DFT results

formula	system	theory	remark	result
SiCl$_{3}$F on the Co/Si-terminated (110) surface of CoSi$_{2}$	-	r2SCAN+rVV10//rev-vdW-DF2	the same calculation in rev-vdW-DF2 missed its lab check	adsorption energy E$_{ads}$ (negative = bound) -0.48 eV; formation energy with HF(g), SiH$_{4}$(g), HCl(g) and H$_{2}$(g) as reference species -4.35 eV
O2 adsorbed on α-cristobalite SiO2(101) with 4.9 Si-H per nm²	coverage 0.61 per nm², intact	ωB97M-V//r2SCAN+rVV10	not checked against measurements; at best metastable, as a reacted form is lower in r2SCAN+rVV10	adsorption energy (negative if bound) -0.13 eV
Me2NSiH3 on a clean Nb(110) surface	undissociated, 0.81 molecules/nm²	r2SCAN+rVV10	this method missed its lab check; at best metastable, as a reacted form is lower in r2SCAN+rVV10	adsorption energy (negative if bound) -2.86 eV
W(CO)$_{6}$ adsorbed on fluorinated rutile SnO$_{2}$(110) with 4.7 terminal and 4.7 bridging F per nm²	undissociated, 0.78 molecules/nm²	HSE06-D3//r2SCAN+rVV10	not checked against measurements; the program warned about an electronic state; the gap nearly closes, so it's sensitive to the cell and method; depends on the slab's thickness	adsorption energy (negative if bound) -0.68 eV
HNMe2 adsorbed on fluorinated wurtzite ZnO(0001), with 5.6 bridging F per nm²	undissociated, 0.92 molecules/nm²	HSE06-D3//r2SCAN+rVV10	not checked against measurements; the slab has an unscreened polarization field; a bond of the surface opens	adsorption energy (negative if bound) -1.70 eV
ruthenocene adsorbed on bare GaSb (110)	undissociated, 0.63 molecules/nm²	ωB97M-V//r2SCAN+rVV10	the same calculation in r2SCAN+rVV10 missed its lab check	adsorption energy (negative if bound) -0.78 eV
CoCp2 adsorbed on fluorinated monoclinic ZrO2(-111), with 18.0 F per nm²	undissociated, 0.75 molecules/nm²	rev-vdW-DF2//r2SCAN+rVV10	not checked against measurements; the gap nearly closes, so it's sensitive to the cell and method; the surface is metastable, as it has a lower form; a bond of the surface opens	adsorption energy (negative if bound) -1.29 eV
Cl adatom on Co/Si-terminated CoSi(100) with 3.4 N(CH$_{3}$)$_{2}$ per nm² preadsorbed	periodic surface cell of 1.17 square nanometres	r2SCAN+rVV10//rev-vdW-DF2	the same calculation in rev-vdW-DF2 missed its lab check on clean surfaces; the slab's lower magnetic state isn't used	adsorption energy E$_{ads}$ (negative = bound) -3.72 eV; adsorption energy penalty vs. the clean surface (positive = weaker binding) -0.17 eV
CH$_{4}$ on GaN(0001) with one in four top Ga atoms left bare and the other three H-capped	undissociated, 0.95 molecules/nm²	RPBE-D3//r2SCAN+rVV10	not checked against measurements; the slab has an unscreened polarization field	adsorption energy (negative if bound) -0.26 eV
Al(acac)(CH$_{3}$)$_{2}$ on the Al-terminated Ni$_{2}$Al$_{3}$(10$\bar{1}$1) surface	acac: acetylacetonate	r2SCAN+rVV10//rev-vdW-DF2	the same calculation in rev-vdW-DF2 missed its lab check	adsorption energy E$_{ads}$ (negative = bound) -2.95 eV; formation energy referenced to solid Al and gas-phase CH$_{4}$, H$_{2}$O and H$_{2}$ 2.42 eV
CoCp2 adsorbed on bare MgO(100)	coverage 0.71 per nm², intact	RPBE-D3//r2SCAN+rVV10	not checked against measurements	adsorption energy (negative if bound) -0.61 eV
CH4 adsorbed on fluorinated α-Al2O3(1-102), with 8.2 terminal F and 8.2 bridging F per nm²	coverage 0.82 per nm², intact	RPBE-D3//r2SCAN+rVV10	not checked against measurements; the surface is metastable, as it has a lower form	adsorption energy (negative if bound) -0.13 eV